DFT results

Within r2SCAN+SOC, electrons as charge carriers in rhombohedral ordered Hg0.2Cd0.8S (space group R3m, no. 160) is found to have a Seebeck coefficient at 300 K (doping 1e+18 per cm³) of -233 μV/K, a Seebeck coefficient at 300 K (doping 1e+19 per cm³) of -83 μV/K and a Seebeck coefficient at 300 K (doping 1e+20 per cm³) of -23 μV/K.
Within r2SCAN+SOC, electrons as charge carriers in tetragonal ordered Mg0.5Zn0.5Se (space group I-42d, no. 122) is found to have a Seebeck coefficient at 300 K (doping 1e+18 per cm³) of -275 μV/K, a Seebeck coefficient at 300 K (doping 1e+19 per cm³) of -108 μV/K and a Seebeck coefficient at 300 K (doping 1e+20 per cm³) of -28 μV/K.
Within HSE06+SOC, electrons as charge carriers in rhombohedral scandium chloride ScCl3 (space group R-3, no. 148) is found to have a Seebeck coefficient at 300 K (doping 1e+18 per cm³) of -800 μV/K, a Seebeck coefficient at 300 K (doping 1e+19 per cm³) of -601 μV/K, a Seebeck coefficient at 300 K (doping 1e+20 per cm³) of -403 μV/K and a Seebeck coefficient at 300 K (doping 1e+21 per cm³) of -204 μV/K.
Within HSE06+SOC, holes in monoclinic niobium oxide Nb2O3 (space group C2/c, no. 15) is found to have a Seebeck coefficient at 300 K (doping 1e+18 per cm³) of 1 μV/K, a Seebeck coefficient at 300 K (doping 1e+19 per cm³) of 1 μV/K, a Seebeck coefficient at 300 K (doping 1e+20 per cm³) of 1 μV/K and a Seebeck coefficient at 300 K (doping 1e+21 per cm³) of -1 μV/K.
Electrons as charge carriers in monoclinic strontium bismuth fluoride SrBiF5 (space group C2/c, no. 15) was studied in r2SCAN+SOC, where its Seebeck coefficient at 300 K (doping 1e+18 per cm³) equals -707 μV/K, its Seebeck coefficient at 300 K (doping 1e+19 per cm³) equals -509 μV/K, its Seebeck coefficient at 300 K (doping 1e+20 per cm³) equals -310 μV/K and its Seebeck coefficient at 300 K (doping 1e+21 per cm³) equals -117 μV/K.
Holes in cubic In2Si2O7 (space group Fd-3m, no. 227) was studied in r2SCAN+SOC, where its Seebeck coefficient at 300 K (doping 1e+18 per cm³) equals 780 μV/K, its Seebeck coefficient at 300 K (doping 1e+19 per cm³) equals 582 μV/K, its Seebeck coefficient at 300 K (doping 1e+20 per cm³) equals 384 μV/K and its Seebeck coefficient at 300 K (doping 1e+21 per cm³) equals 191 μV/K.
Within HSE06+SOC, electrons in NH4BPO4F (space group P213) is found to have a Seebeck coefficient at 300 K (doping 1e+18 per cm³) of -420 μV/K, a Seebeck coefficient at 300 K (doping 1e+19 per cm³) of -227 μV/K and a Seebeck coefficient at 300 K (doping 1e+20 per cm³) of -74 μV/K.
Electrons as charge carriers in rhombohedral thallium praseodymium telluride TlPrTe2 (space group R-3m, no. 166) was studied in r2SCAN+SOC (remark: The undoped crystal's own electrons and holes change the coefficient by 10 μV/K or more up to 10¹⁸ per cm³ at 600 K and up to 10¹⁹ at 900 K, and the second set's often at heavier doping and lower temperature too. Those values hang on the gap, and on giving electrons and holes the same relaxation time. r2SCAN usually makes a gap too narrow. In the DFT code and without spin-orbit coupling, HSE06 gives these bands a gap of 0.95 eV), where its Seebeck coefficient at 300 K (doping 1e+18 per cm³) equals -586 μV/K, its Seebeck coefficient at 300 K (doping 1e+19 per cm³) equals -389 μV/K, its Seebeck coefficient at 300 K (doping 1e+20 per cm³) equals -201 μV/K and its Seebeck coefficient at 300 K (doping 1e+21 per cm³) equals -60 μV/K.
Within HSE06+SOC, holes in orthorhombic strontium bismuth gallium oxide SrBiGaO4 (space group Cmcm, no. 63) is found to have a Seebeck coefficient at 300 K (doping 1e+18 per cm³) of 611 μV/K, a Seebeck coefficient at 300 K (doping 1e+19 per cm³) of 414 μV/K, a Seebeck coefficient at 300 K (doping 1e+20 per cm³) of 227 μV/K and a Seebeck coefficient at 300 K (doping 1e+21 per cm³) of 94 μV/K.
Within HSE06+SOC, holes in SrSnGeO5 (space group C2/c) is found to have a Seebeck coefficient at 300 K (doping 1e+18 per cm³) of 712 μV/K, a Seebeck coefficient at 300 K (doping 1e+19 per cm³) of 513 μV/K, a Seebeck coefficient at 300 K (doping 1e+20 per cm³) of 315 μV/K and a Seebeck coefficient at 300 K (doping 1e+21 per cm³) of 123 μV/K.
Within r2SCAN+SOC, holes in triclinic SnAg2BaSeS3 (space group P1, no. 1) (remark: The undoped crystal's own electrons and holes change the coefficient by 10 μV/K or more up to 10¹⁸ per cm³ at 900 K, and the second set's often at heavier doping and lower temperature too. Those values hang on the gap, and on giving electrons and holes the same relaxation time. r2SCAN usually makes a gap too narrow. HSE06 gives these bands a gap of 1.21 eV) is found to have a Seebeck coefficient at 300 K (doping 1e+18 per cm³) of 396 μV/K, a Seebeck coefficient at 300 K (doping 1e+19 per cm³) of 207 μV/K and a Seebeck coefficient at 300 K (doping 1e+20 per cm³) of 66 μV/K.
Electrons in Pm2O3 (space group P-3m1) was studied in DFT-HSE06, where its Seebeck coefficient at 300 K (doping 1e+18 per cm³) equals -518 μV/K, its Seebeck coefficient at 300 K (doping 1e+19 per cm³) equals -322 μV/K, its Seebeck coefficient at 300 K (doping 1e+20 per cm³) equals -142 μV/K and its Seebeck coefficient at 300 K (doping 1e+21 per cm³) equals -51 μV/K.
Within HSE06+SOC, electrons as charge carriers in tetragonal barium bismuth oxide Ba4Bi2O (space group I4mm, no. 107) is found to have a Seebeck coefficient at 300 K (doping 1e+18 per cm³) of -308 μV/K, a Seebeck coefficient at 300 K (doping 1e+19 per cm³) of -132 μV/K and a Seebeck coefficient at 300 K (doping 1e+20 per cm³) of -50 μV/K.
Within HSE06+SOC, holes in Ba2TeSe (space group Pmmn) is found to have a Seebeck coefficient at 300 K (doping 1e+18 per cm³) of 449 μV/K, a Seebeck coefficient at 300 K (doping 1e+19 per cm³) of 263 μV/K, a Seebeck coefficient at 300 K (doping 1e+20 per cm³) of 133 μV/K and a Seebeck coefficient at 300 K (doping 1e+21 per cm³) of 41 μV/K.
Electrons as charge carriers in monoclinic C6H6CaCl2N2O (space group Pc, no. 7) was studied in HSE06+SOC, where its Seebeck coefficient at 300 K (doping 1e+18 per cm³) equals -622 μV/K, its Seebeck coefficient at 300 K (doping 1e+19 per cm³) equals -424 μV/K, its Seebeck coefficient at 300 K (doping 1e+20 per cm³) equals -229 μV/K and its Seebeck coefficient at 300 K (doping 1e+21 per cm³) equals -50 μV/K.
Electrons as charge carriers in monoclinic Ge3SeS2 (space group P2_1/m, no. 11) was studied in HSE06+SOC, where its Seebeck coefficient at 300 K (doping 1e+18 per cm³) equals -381 μV/K, its Seebeck coefficient at 300 K (doping 1e+19 per cm³) equals -198 μV/K, its Seebeck coefficient at 300 K (doping 1e+20 per cm³) equals -75 μV/K and its Seebeck coefficient at 300 K (doping 1e+21 per cm³) equals -54 μV/K.
Holes in trigonal SrLi2SiO4 (space group P3_121, no. 152) was studied in r2SCAN+SOC (remark: The holes are so heavy that they may hop rather than move in bands, which the calculation assumes), where its Seebeck coefficient at 300 K (doping 1e+18 per cm³) equals 733 μV/K, its Seebeck coefficient at 300 K (doping 1e+19 per cm³) equals 535 μV/K, its Seebeck coefficient at 300 K (doping 1e+20 per cm³) equals 338 μV/K and its Seebeck coefficient at 300 K (doping 1e+21 per cm³) equals 148 μV/K.
Holes in orthorhombic barium indium tantalum oxide Ba4InTaO8 (space group Cmmm, no. 65) was studied in r2SCAN+SOC, where its Seebeck coefficient at 300 K (doping 1e+18 per cm³) equals 641 μV/K, its Seebeck coefficient at 300 K (doping 1e+19 per cm³) equals 445 μV/K, its Seebeck coefficient at 300 K (doping 1e+20 per cm³) equals 267 μV/K and its Seebeck coefficient at 300 K (doping 1e+21 per cm³) equals 145 μV/K.
Within HSE06+SOC, electrons in CuScTe2 (space group C2/m) is found to have a Seebeck coefficient at 300 K (doping 1e+18 per cm³) of -545 μV/K, a Seebeck coefficient at 300 K (doping 1e+19 per cm³) of -349 μV/K, a Seebeck coefficient at 300 K (doping 1e+20 per cm³) of -171 μV/K and a Seebeck coefficient at 300 K (doping 1e+21 per cm³) of -68 μV/K.
Within HSE06+SOC, electrons as charge carriers in monoclinic ZrO2 is found to have a Seebeck coefficient at 300 K (doping 1e+18 per cm³) of -602 μV/K, a Seebeck coefficient at 300 K (doping 1e+19 per cm³) of -404 μV/K, a Seebeck coefficient at 300 K (doping 1e+20 per cm³) of -213 μV/K and a Seebeck coefficient at 300 K (doping 1e+21 per cm³) of -68 μV/K.
Within r2SCAN+SOC, holes in cubic barium zinc uranium oxide Ba2ZnUO6 (space group Fm-3m, no. 225) is found to have a Seebeck coefficient at 300 K (doping 1e+18 per cm³) of 666 μV/K, a Seebeck coefficient at 300 K (doping 1e+19 per cm³) of 468 μV/K, a Seebeck coefficient at 300 K (doping 1e+20 per cm³) of 275 μV/K and a Seebeck coefficient at 300 K (doping 1e+21 per cm³) of 113 μV/K.
Within r2SCAN+SOC, holes in monoclinic SnTeSe4 (space group C2/m, no. 12) (remark: The undoped crystal's own electrons and holes change the coefficient by 10 μV/K or more up to 10¹⁸ per cm³ at 300 K, up to 10¹⁹ at 600 K and up to 10²⁰ at 900 K, and the second set's often at heavier doping and lower temperature too. Those values, of which some even have their sign reversed, hang on the gap, and on giving electrons and holes the same relaxation time. r2SCAN usually makes a gap too narrow. HSE06 gives these bands a gap of 0.47 eV) is found to have a Seebeck coefficient at 300 K (doping 1e+18 per cm³) of 402 μV/K, a Seebeck coefficient at 300 K (doping 1e+19 per cm³) of 303 μV/K, a Seebeck coefficient at 300 K (doping 1e+20 per cm³) of 148 μV/K and a Seebeck coefficient at 300 K (doping 1e+21 per cm³) of 50 μV/K.
Within r2SCAN+SOC, holes in tetragonal cadmium gallium tin arsenide CdGa2SnAs4 (space group I-42m, no. 121) (remark: The undoped crystal's own electrons and holes change the coefficient by 10 μV/K or more up to 10¹⁹ per cm³ at 600 K and up to 10¹⁹ at 900 K, and the second set's often at heavier doping and lower temperature too. Those values, of which some even have their sign reversed, hang on the gap, and on giving electrons and holes the same relaxation time. r2SCAN usually makes a gap too narrow. HSE06 gives these bands a gap of 0.57 eV) is found to have a Seebeck coefficient at 300 K (doping 1e+18 per cm³) of 384 μV/K, a Seebeck coefficient at 300 K (doping 1e+19 per cm³) of 228 μV/K, a Seebeck coefficient at 300 K (doping 1e+20 per cm³) of 104 μV/K and a Seebeck coefficient at 300 K (doping 1e+21 per cm³) of 42 μV/K.
Electrons as charge carriers in Ti2CS MAX phase was studied in r2SCAN+SOC (remark: The undoped crystal's own electrons and holes change the coefficient by 10 μV/K or more up to 10²¹ per cm³ at 300 K, up to 10²¹ at 600 K and up to 10²¹ at 900 K, and the second set's often at heavier doping and lower temperature too. Those values hang on the overlap, and on giving electrons and holes the same relaxation time. r2SCAN can close a real gap), where its Seebeck coefficient at 300 K (doping 1e+18 per cm³) equals -23 μV/K, its Seebeck coefficient at 300 K (doping 1e+19 per cm³) equals -23 μV/K, its Seebeck coefficient at 300 K (doping 1e+20 per cm³) equals -24 μV/K and its Seebeck coefficient at 300 K (doping 1e+21 per cm³) equals -27 μV/K.
Within HSE06+SOC, holes in BaAl2GeS6 (space group P1) is found to have a Seebeck coefficient at 300 K (doping 1e+18 per cm³) of 647 μV/K, a Seebeck coefficient at 300 K (doping 1e+19 per cm³) of 450 μV/K, a Seebeck coefficient at 300 K (doping 1e+20 per cm³) of 262 μV/K and a Seebeck coefficient at 300 K (doping 1e+21 per cm³) of 113 μV/K.
Electrons in BaAg2SiTe3Se (space group P1) was studied in r2SCAN+SOC (remark: The undoped crystal's own electrons and holes change the coefficient by 10 μV/K or more up to 10¹⁸ per cm³ at 300 K, up to 10¹⁹ at 600 K and up to 10¹⁹ at 900 K, and the second set's often at heavier doping and lower temperature too. Those values, of which some even have their sign reversed, hang on the gap, and on giving electrons and holes the same relaxation time. r2SCAN usually makes a gap too narrow. HSE06 gives these bands a gap of 0.55 eV), where its Seebeck coefficient at 300 K (doping 1e+18 per cm³) equals -379 μV/K, its Seebeck coefficient at 300 K (doping 1e+19 per cm³) equals -200 μV/K and its Seebeck coefficient at 300 K (doping 1e+20 per cm³) equals -59 μV/K.
Holes in FeP4 (space group C2221) was studied in HSE06+SOC, where its Seebeck coefficient at 300 K (doping 1e+18 per cm³) equals 525 μV/K, its Seebeck coefficient at 300 K (doping 1e+19 per cm³) equals 333 μV/K, its Seebeck coefficient at 300 K (doping 1e+20 per cm³) equals 174 μV/K and its Seebeck coefficient at 300 K (doping 1e+21 per cm³) equals 66 μV/K.
Within r2SCAN+SOC, electrons as charge carriers in orthorhombic sodium silver antimonide Na2AgSb (space group Cmcm, no. 63) (remark: The undoped crystal's own electrons and holes change the coefficient by 10 μV/K or more up to 10¹⁸ per cm³ at 900 K, and the second set's often at heavier doping and lower temperature too. Those values hang on the gap, and on giving electrons and holes the same relaxation time. r2SCAN usually makes a gap too narrow. HSE06 gives these bands a gap of 0.99 eV) is found to have a Seebeck coefficient at 300 K (doping 1e+18 per cm³) of -427 μV/K, a Seebeck coefficient at 300 K (doping 1e+19 per cm³) of -242 μV/K, a Seebeck coefficient at 300 K (doping 1e+20 per cm³) of -107 μV/K and a Seebeck coefficient at 300 K (doping 1e+21 per cm³) of -30 μV/K.
Within HSE06+SOC, holes in Ge3As2P (space group C2/m) is found to have a Seebeck coefficient at 300 K (doping 1e+18 per cm³) of 459 μV/K, a Seebeck coefficient at 300 K (doping 1e+19 per cm³) of 265 μV/K and a Seebeck coefficient at 300 K (doping 1e+20 per cm³) of 104 μV/K.
Within r2SCAN+SOC, electrons as charge carriers in monoclinic barium neodymium bismuth oxide Ba2NdBiO6 (space group C2/m, no. 12) is found to have a Seebeck coefficient at 300 K (doping 1e+18 per cm³) of -387 μV/K, a Seebeck coefficient at 300 K (doping 1e+19 per cm³) of -200 μV/K, a Seebeck coefficient at 300 K (doping 1e+20 per cm³) of -87 μV/K and a Seebeck coefficient at 300 K (doping 1e+21 per cm³) of -34 μV/K.
Electrons as charge carriers in wurtzite-derived TiZnN2 was studied in r2SCAN+SOC, where its Seebeck coefficient at 300 K (doping 1e+18 per cm³) equals -554 μV/K, its Seebeck coefficient at 300 K (doping 1e+19 per cm³) equals -358 μV/K, its Seebeck coefficient at 300 K (doping 1e+20 per cm³) equals -173 μV/K and its Seebeck coefficient at 300 K (doping 1e+21 per cm³) equals -59 μV/K.
Electrons as charge carriers in triclinic TlC3H2S (space group P-1, no. 2) was studied in HSE06+SOC, where its Seebeck coefficient at 300 K (doping 1e+18 per cm³) equals -456 μV/K, its Seebeck coefficient at 300 K (doping 1e+19 per cm³) equals -266 μV/K, its Seebeck coefficient at 300 K (doping 1e+20 per cm³) equals -129 μV/K and its Seebeck coefficient at 300 K (doping 1e+21 per cm³) equals -56 μV/K.